First-principles data

hexagonal close-packed Lu | r2SCAN | lowest optical phonon frequency at Γ (imaginary shown as negative): 69.18 cm^-1
tetragonal VIr | PBE | lowest optical phonon frequency at Γ (imaginary shown as negative): 169.3 cm^-1
Ge4C (Imma) | LDA | lowest optical phonon frequency at Γ (imaginary shown as negative): -711.9 cm^-1
half-Heusler HfPtGe | PBEsol | lowest optical phonon frequency at Γ (imaginary shown as negative): 171.9 cm^-1 | mean clamped-ion dielectric constant: 16.95 | orientationally averaged refractive index in the long-wavelength limit: 4.117 | optical anisotropy Δn (ne − no): 0.000
Sb2Te3, sheet | MACE-MPA-0 (machine-learned potential) | lowest optical phonon frequency at Γ (imaginary shown as negative): 46.49 cm^-1
trigonal PtS2 (P-3m1), uniaxial [11-20] strain of -0.5% | GFN1-xTB (tight binding) | lowest optical phonon frequency at Γ (imaginary shown as negative): -266.8 cm^-1
orthorhombic In2GaAs3 (Imm2) | SevenNet-l3i5 (machine-learned potential) | lowest optical phonon frequency at Γ (imaginary shown as negative): 57.05 cm^-1
rhombohedral NaCu3O2 (R-3m) | PBE (remark: doubtful) | lowest optical phonon frequency at Γ (imaginary shown as negative): 85.64 cm^-1
orthorhombic RuCoB (Fmmm) | PET-OMat-S (machine-learned potential) | lowest optical phonon frequency at Γ (imaginary shown as negative): 74.92 cm^-1
Ru6GeSi2 (P-62m) | MACE-MPA-0 (machine-learned potential) | lowest optical phonon frequency at Γ (imaginary shown as negative): 56.34 cm^-1
monoclinic InGa5P6 (Cm), (001)-plane biaxial strain: +1.5% | PBE | lowest optical phonon frequency at Γ (imaginary shown as negative): 60.50 cm^-1
trigonal Ti3Ta5C4 (P3m1) | PET-OMat-S (machine-learned potential) | lowest optical phonon frequency at Γ (imaginary shown as negative): 17.94 cm^-1
Cu2InAlO4 (P-3m1) | WC | lowest optical phonon frequency at Γ (imaginary shown as negative): 40.33 cm^-1
B3 MgS, uniaxial [111] strain of -0.75% | PBE+D3(BJ) (remark: doubtful: the differences between the cells may be largely numerical noise or rounding) | lowest optical phonon frequency at Γ (imaginary shown as negative): 344.6 cm^-1
rhombohedral Hf3Ge3N8 (R3) | PET-OMat-S (machine-learned potential) | lowest optical phonon frequency at Γ (imaginary shown as negative): 67.08 cm^-1
BaSnHf2O6 (Pmm2) | MACE-MPA-0 (machine-learned potential) | lowest optical phonon frequency at Γ (imaginary shown as negative): 10.67 cm^-1
rhombohedral Cd2SSe (R3m), (0001) biaxial strain, ε∥ = +1.5%, ε⊥ = 0 | Stillinger-Weber (force field) | lowest optical phonon frequency at Γ (imaginary shown as negative): 83.73 cm^-1
monoclinic Sc2GeSiO7 (Cm) | PBEsol | lowest optical phonon frequency at Γ (imaginary shown as negative): 110.7 cm^-1 | mean clamped-ion dielectric constant: 3.725 | orientationally averaged refractive index in the long-wavelength limit: 1.930
trigonal BeBr2 (P3_121) | SevenNet-l3i5 (machine-learned potential) | lowest optical phonon frequency at Γ (imaginary shown as negative): 26.98 cm^-1
trigonal Ta2NbMoP4 (P3m1) | PET-OMat-S (machine-learned potential) | lowest optical phonon frequency at Γ (imaginary shown as negative): 106.7 cm^-1
α-GeTe, (11-20)-plane biaxial strain: -1% | PBE | lowest optical phonon frequency at Γ (imaginary shown as negative): 89.67 cm^-1
monoclinic TiHf2VO8 (P2) | MACE-MPA-0 (machine-learned potential) | lowest optical phonon frequency at Γ (imaginary shown as negative): -105.1 cm^-1
orthorhombic PbTiO3 (Amm2) | SevenNet-l3i5 (machine-learned potential) | lowest optical phonon frequency at Γ (imaginary shown as negative): 63.89 cm^-1
Cr2AlVSe6 (R3) | MACE-MPA-0 (machine-learned potential) | lowest optical phonon frequency at Γ (imaginary shown as negative): 106.3 cm^-1
marcasite FeS2 (Pnnm), uniaxially strained by +1.6% along [001], zero transverse strain | PET-MAD-S 1.6+D3(BJ) (machine-learned potential) | lowest optical phonon frequency at Γ (imaginary shown as negative): 198.8 cm^-1
orthorhombic Ba2BiTaO6 (Pmm2), (100)-plane biaxial strain: +4.5% | PBE | lowest optical phonon frequency at Γ (imaginary shown as negative): -86.19 cm^-1 | mean clamped-ion dielectric constant: 4.387 | orientationally averaged refractive index in the long-wavelength limit: 2.094
ScInN2 (P4/mmm), +3.6% uniaxial strain along [110] | PBEsol | lowest optical phonon frequency at Γ (imaginary shown as negative): -60.20 cm^-1
wurtzite CdSe (P63mc), +2.25% shear strain between [11-20] and [1-100] | PBEsol | lowest optical phonon frequency at Γ (imaginary shown as negative): 30.30 cm^-1
cubic BN (F-43m), uniaxial [111] strain of -3% | CHGNet 0.3.0 (machine-learned potential) | lowest optical phonon frequency at Γ (imaginary shown as negative): 719.4 cm^-1
PbSnO3 (Pm-3m), on the lattice of PbTiO3 | MACE-MPA-0 (machine-learned potential) | lowest optical phonon frequency at Γ (imaginary shown as negative): -83.66 cm^-1
C15 MgCu2, under 15 GPa | RPBE | lowest optical phonon frequency at Γ (imaginary shown as negative): 115.3 cm^-1
Pb2HfZrO6 (P4/mmm), at 12 GPa | MACE-MPA-0 (machine-learned potential) | lowest optical phonon frequency at Γ (imaginary shown as negative): -117.8 cm^-1